Simulation summary

compound & space group & case & method & remark & result \\
\hline
non-crystalline InGaZnO4 formed by cooling at 270 kelvin per picosecond & - & Ga atom (bonded to 5 O; 3.85 Å from the defect) at an O vacancy holding one H (charge +1; as H on metal; the missing O was bonded to 2 In and 2 Ga; nearest metals Ga at 1.9 Å, In at 2.2 Å, Ga at 2.6 Å, In at 2.8 Å and In at 3.5 Å) & LAK on r²SCAN geometries & such values missed their lab check; a learned potential made the glass & ⁷¹Ga quadrupole coupling constant (C_Q) 20.4 MHz \\
antiparallel bilayer SnSe2 sliding from AbC AcB to AbC BaC stacking & - & 1 GPa pressure applied perpendicular to the layers, first letter is the lowest site, anion sites in capitals & optB86b-vdW & not checked against measurements; sensitive to the choice of valence shells & interlayer sliding barrier 37.82 meV per unit cell; E_barrier/A for interlayer sliding 2.976 meV Å⁻²; peak shear stress between the layers 669 MPa \\
bare WC(0001), ending in W & - & surface W atom (bonded to 6 C; 2.8 Å below the surface's top heavy atom; one of 12 alike) & r²SCAN ΔSCF on r²SCAN+rVV10 geometries & its lab check passed, but had no case like this; the slab is probably too thin, so it may be 0.4 eV off & W 4f7/2 binding energy shift relative to the substrate peak 0.38 eV; W 4f7/2 BE shift from the substrate line (initial-state part only) 0.42 eV; relaxation contribution to the W 4f7/2 chemical shift with respect to the substrate peak -0.04 eV \\
HNO3 adsorbed on α-cristobalite SiO2(101) with 4.9 single silanols per nm² & - & coverage 0.61 per nm², intact & r²SCAN+rVV10 & - & surface preparation energy (distortion to the adsorption geometry) 0.17 eV; E_def(adsorbate) 0.09 eV; interaction energy between the deformed adsorbate and the deformed surface -1.01 eV; E_ads,nl (nonlocal dispersion part of the adsorption energy) -0.17 eV; ΔZPE_ads 0.03 eV; highest adsorbate harmonic frequency 2949 cm^-1 \\
vacuum-separated HfO2 (001) slab containing 8 cation layers and constructed from the monoclinic structure (space group P21/c) & - & pristine surface & HSE06 on r²SCAN+rVV10 geometries & not checked against measurements; the k-mesh can miss a band edge & depth of the bulk conduction band minimum below the mean vacuum level of the two faces 2.81 eV \\
surface reaction OC(O)C(O)CC(O)O_ads → OC(O)CC(O)CO_ads + O_ads on single-crystal Cu(111) & - & - & harmonic transition-state theory on r²SCAN+rVV10//rev-vdW-DF2 & the same calculation in rev-vdW-DF2 missed its lab check on barriers; a lower path, on which other bonds change too, may exist & log10 k_fwd (s⁻¹) at 200 °C -1.5; log10 k_fwd (s⁻¹) at 300 °C 1.1; log10 k_fwd (s⁻¹) at 400 °C 2.9; log10 of the site-normalized backward rate constant in s⁻¹ at unit coverages, 300 °C 9.0 \\
Al2 Au1 & Fm-3m, No. 225 & Al excess of 0.2 at.% & PBEsol + dilute-defect thermodynamics & the same calculation in r2SCAN missed its lab check on diffusion in compounds; a lower path may exist & Q2V,eff at 300 °C (E_f,2V + Em,2V) 3.86 eV \\
amorphous In-Ga-Zn oxide (In:Ga:Zn = 1:1:4) & - & O atom (bonded to 2 In and 2 Zn; 2.84 Å from the defect) at interstitial H (charge -1; as H on metal; nearest metals In at 1.8 Å, In at 2.0 Å, Zn at 3.0 Å, Zn at 3.0 Å and Zn at 3.2 Å) & r²SCAN & not checked against measurements; a learned potential made the glass; usually not the lowest form at this charge; includes a lasting rearrangement of the glass; without the cell's charged background, about 0.2 eV higher per unit of positive charge; with the core hole its sign may differ & O 1s binding energy shift in the initial-state approximation, relative to the O mean in the pristine film -0.47 eV; initial-state O 1s core-level binding energy shift relative to the same atom in the defect-free structure -0.20 eV \\
wurtzite Al0.83Sc0.17N with compensating vacancies on 4.17% of the cation sites and compensating vacancies on 4.17% of the N sites & - & stress-free, one quasi-random Al38Sc8N46 cell & r²SCAN+rVV10 & this method missed its lab check & kt^2 16.2 % \\
the reaction RuO2* → RuO* + O* on Ru(0001) precovered with 3.9 C per nm² & - & 1.02 nm² cell & optB88-vdW//rev-vdW-DF2 & the same calculation in rev-vdW-DF2 missed its lab check on clean surfaces' barriers; the layer rearranges into a higher form than its reference, and a lower one may exist; the search may have missed a lower arrangement of the layer & reverse barrier height, Eb,rev, from products at infinite separation on the surface 0.42 eV \\
clean Si0.25Ge0.75(001) 2x1 & - & reaction SiH3CH3(g) → SiH2CH3* + H* (dissociative adsorption) at the two atoms of one dimer (bare Si and bare Si), periodic surface cell, 2.51 nm² & transition-state theory on HSE06-D3(BJ)//r²SCAN+rVV10 & r2SCAN+rVV10 missed its lab check on barriers; one random arrangement of the alloy & common logarithm of the barrier-crossing frequency per free site, in s⁻¹, from the gas at 1 Torr and 300 °C 4.1; common logarithm of the barrier-crossing frequency per free site, in s⁻¹, from the gas at 1 Torr and 400 °C 3.8; common logarithm of the barrier-crossing frequency per free site, in s⁻¹, from the gas at 1 Torr and 500 °C 3.5; log10(k/s⁻¹) from the adsorbed state at 300 °C 9.4; log10(k/s⁻¹) from the adsorbed state at 400 °C 9.9; log10(k/s⁻¹) from the adsorbed state at 500 °C 10.2 \\
surface reaction MoCl5* + H* ⟶ MoCl4* + HCl* on the Mo(321) slab & - & - & r²SCAN+rVV10//rev-vdW-DF2 & this method puts whole depositions too far uphill & ΔEr (each adsorbed species calculated separately) 1.73 eV \\
Ir deposition on the (111) face of Ir via thermal ALD half-cycles of Ir(acac)3 and (CH3)3CNH2 & - & doses: 10 Pa for 2 s then 100 Pa for 10 s, with 5 s purges, acac: acetylacetonate & a mean-field microkinetic model on rev-vdW-DF2 (worse than guessing on published processes) & this model missed its lab check; the model has no sink for the precursor's carbon, so any that stays limits growth; no growth of Ir, with solid C favoured; that may be false, as this functional puts deposition too far uphill & net GPC (Ir, 100 °C) 0.00 atoms/nm²; net GPC (Ir, 200 °C) 0.00 atoms/nm²; net GPC (Ir, 300 °C) 0.00 atoms/nm²; net GPC (Ir, 400 °C) 0.00 atoms/nm² \\
clean Rh(111) & - & surface Rh atom (bonded to 9 Rh, and to Cl of the adsorbate; level with the adsorbate-free surface's top heavy atom; one of 3 alike) beside intact adsorbed SiCl4, adsorption density 1.01 nm⁻² & r²SCAN on r²SCAN+rVV10 geometries & at best metastable, as a reacted form is lower & atoms-in-molecules (AIM) charge on Rh in the ground state -0.01 e; QTAIM charge of Rh in the presence of the core hole, including the hole's charge -0.12 e \\
OH⁻-mediated Si–Si scission of SiH2(OH)-Si(SiH3)(GeH3)2 (a cluster representing SiGe) in aqueous medium & - & explicit solvation by 3 extra waters, 1 molar etchant, direct channel, not via an adduct & ωB97M-V/SMD//B3LYP-D4 & this method missed its lab check & E_elec(RC) rel. to isolated reactants -83.1 kJ/mol; electronic energy of the first transition state relative to the separated reactants (Si-O forms, Si-Si breaks and H transfer) -9.6 kJ/mol; ΔEel(INT, bond cleaved, new group on the central atom) vs. separated reactants -117.5 kJ/mol; ΔE(TS2, H transfer) relative to separated reactants -81.5 kJ/mol; electronic energy change from the isolated reactants to the product complex -163.8 kJ/mol \\
Si(100)-(2×1), with one H on each dimer atom & - & reaction Si-H* + Ru(chd)(CO)3 → Si-Ru(CO)3(chd·H)* (Ru(chd)(CO)3 = tricarbonyl(1,3-cyclohexadiene)ruthenium), 1.18 nm² cell & ωB97M-V//r²SCAN+rVV10 & r2SCAN+rVV10 missed its lab check on barriers; the saddle may be that of another motion & activation barrier from the adsorbed state 1.47 eV; transition-state level, with the zero of energy at the separated reactants 0.89 eV \\
Sr substituting for Hf at the 180° domain wall on (010) in ferroelectric orthorhombic (Pca2_1) Hf0.5Zr0.5O2 & - & cation-ordered (planes alternating along c), tetragonal pattern and polar-layer alignment preserved, q = -2 defect at (0, 0, 0) referred to the nonpolar parent cell, 53 Å² of boundary per defect & LDA on r²SCAN+rVV10 geometries & not checked against measurements; uncorrected for its images' field, which can attract the wall & magnitude of ΔE between the domains on either side of the wall 0.001 eV \\
transition state of the gas-phase reaction Ru(C6H6) + Si(NH2)4 → RuH(NHSi(NH2)3)(C6H6) & - & singlet path; second reactant: a molecular model of an amino group; surface modeled: silicon nitride & ωB97X-D3(BJ) & another of the model's groups binds in the highest saddle, which may lie too low & breaking H–N bond length 1.32 Å; order of the breaking hydrogen-nitrogen bond from Mayer analysis 0.37; r(Ru–H) for the bond being formed 1.66 Å; Mayer bond order of the incipient Ru···H bond 0.58; r(Ru–N) for the bond being formed 2.19 Å; Mayer bond order of the incipient Ru···N bond 0.39 \\
bare CoSi2(111), ending in a Si-Co-Si trilayer & - & reacted SF6 (split into F3S (on Co) and 3 × F (on Si)), coverage 0.91 per nm² & r²SCAN on r²SCAN+rVV10 geometries & other products may be lower & Φ_(surface+adsorbate) 5.38 eV \\
a-Al2O3 with an OH site density of 7.2 sites/nm² & - & reaction O-H* + PCl3 → O-PCl2* + HCl, 1.11 nm² supercell, gas pressure 10 Pa & transition-state theory on optB88-vdW//r²SCAN+rVV10 & r2SCAN+rVV10 missed its lab check on sticking probabilities; a lower path may exist; one patch of a glass that a learned potential made; other bonds change too; the slab has a lower form & log10 of the back-reaction rate constant in s⁻¹ at 250 °C -5.1; decadic logarithm of the reaction probability per incident molecule at 250 °C -5.8 \\
Lu-doped layered hexagonal Al0.67Sc0.33N (2.08% of cation sites, layers held flat) & - & fully relaxed, single Al31Sc16LuN48 SQS & r²SCAN+rVV10 & not checked against measurements & lattice constant a 3.443 Å; unit-cell dimension along the c axis 4.291 Å \\
an O vacancy near the interface of amorphous HfO2 on amorphous In3GaZn2O8 & - & 0.5 Å into the amorphous In3GaZn2O8 from interface 1, at a site bonded to 1 Ga + 1 Hf + 1 Zn, Fermi level at the VBM of amorphous In3GaZn2O8, against O2 molecules & r²SCAN & one site in one model; a lower structure may be missing; not checked against measurements & ΔEf, charge state +2 2.05 eV \\
step RhF6(ad) + Al(ad) → RhF5(ad) + AlF(ad) on the Al/Rh termination of RhAl(110) & - & - & optB88-vdW//rev-vdW-DF2 & this method puts whole depositions too far uphill & ΔEr (each adsorbed species calculated separately) -4.83 eV \\
aqueous conversion of [Zr(HPO4)(OH)2(H2O)3] (pentagonal bipyramidal, singlet, ligand bound by 2 phosphoryl O, protonated at phosphoryl O) to [Zr(HPO4)(OH)2(H2O)3] (octahedral, singlet, ligand bound by 1 phosphoryl O, protonated at phosphoryl O) & - & ligand, in any protonation state: phosphate & ωB97M-V/SMD//B3LYP-D4 with no outer waters & not checked against measurements & standard-state Gibbs free energy change (25 °C) 9.8 kJ/mol \\
the aqueous cleavage of the Si-N bond of Si(CH3)3-NHSiH3 (a cluster model of SiCN) by F⁻ & - & 3 further explicit waters, etchant at 1 mol/L, direct path with no adduct & PBE0-D3(BJ)/SMD//B3LYP-D4 & this method missed its lab check; ωB97M-V's Si-N barriers are far below those from measured etch rates & Gibbs energy of activation at 25 °C taken as the largest increase from the reactants or any preceding minimum 105.8 kJ/mol; log10 k (Eyring, per bond, k in s⁻¹, 25 °C, 1 M etchant) -5.7 \\
the aqueous cleavage of the Y-O bond of Y(OH)2(H2O)-OY(OH)2(H2O) (a cluster model of Y2O3) by F⁻ & - & 3 further explicit waters, etchant at 1 mol/L, a path on which the metal first binds the new group & B3LYP-D4/C-PCM & this method missed its lab check; the metal has fewer neighbors than in many solids, so may react far more easily than its film; the metal may hold too few waters; ωB97M-V's barriers on metals are below measured ones; forms with a further bridge, which can be much lower, were left out & increase in Gibbs energy at 25 °C across the pair of points setting the barrier in ωB97M-V 61.6 kJ/mol \\
perovskite-phase SrTiO3 with Ba occupying 3 of the Sr sites in 4 formula units & - & lowest arrangement found, (001) film at -2% biaxial strain, space group P4mm, pseudocubic axes a ≤ b & r²SCAN+rVV10 & this method missed its lab check; for one orientation of the dopants; the cell is polar, so this may be a frozen ferroelectric's response; r2SCAN+rVV10 missed a lab check of how strain shifts anatase's soft mode; omits the quantum motion that keeps real SrTiO3 non-polar & soft TO mode frequency for E ∥ a 118 cm^-1; soft-mode frequency (E ∥ b) 118 cm^-1; wavenumber of the soft transverse optical phonon polarised along c 173 cm^-1; fractional soft-mode contribution to ε_ion along a 0.21; Δε_soft/ε_ion along b 0.21; relative weight of the soft mode in the phonon part of the permittivity (E ∥ c) 0.34 \\
Al(CH3)2ClF* → Al(CH3)2Cl* + F* on Al/Ir-terminated IrAl(110) & - & - & r²SCAN+rVV10//rev-vdW-DF2 & this method puts whole depositions too far uphill & ΔEr (each adsorbed species calculated separately) 0.58 eV \\
the reaction RhH(PF3)4* → Rh(PF3)4* + H* on Si-terminated MnP-type RhSi(011) (axes b < a < c) & - & - & rev-vdW-DF2 & - & transition-state Rh–H bond length for the bond being broken 2.00 Å; TS imaginary mode frequency with a frozen slab (absolute value) 340 cm^-1; q_ads(TS), net Bader charge -0.40 e; zero-point energy contribution to the forward activation barrier -0.08 eV \\
gas-phase reaction [Zr(OMe)4]2 → 2 Zr(OMe)4 & - & - & ωB97M(2)//PBE0-D3(BJ) & not checked against measurements & dissociation enthalpy at 298 K 140.2 kJ/mol \\
Al2O3/In0.5Ga0.5As(110) interface & - & O atom (bonded to 2 Al at 1.76 to 1.89 Å and 1 Ga at 2.05 Å; 1.0 Å into the amorphous Al2O3 from the interface) in a stack & HSE06 ΔSCF & atoms' shifts narrowly missed their lab check; one small model of the interface; the alloy is an ordered stand-in & O 1s CLS vs. mean BE inside a-Al2O3 -1.40 eV \\
ZrN & Fm-3m & Cl trapped at a vacancy of N, Cl next to 6 Zr and 12 N, including the vacancy's formation, Cl taken from Cl2 gas, removed N referred to the pure element & r²SCAN+rVV10 on rescaled r²SCAN geometries & not checked against measurements & solution energy without ZPE correction 4.25 eV; solution energy with zero-point vibrational energy (ZPVE) evaluated at the r2SCAN level 4.30 eV \\